When an S atom (bonded to H and C, and to Ti of the surface) of intact adsorbed EtSH on bare TiN(100) (coverage 0.86 per nm²) is calculated with RPBE ΔSCF on r2SCAN+rVV10 geometries (remark: not checked against measurements), the core-level S 2p3/2 binding-energy shift (relative to S bonded to H and C in gaseous EtSH, after adding the adsorbate-free surface's work function) is -2.29 eV.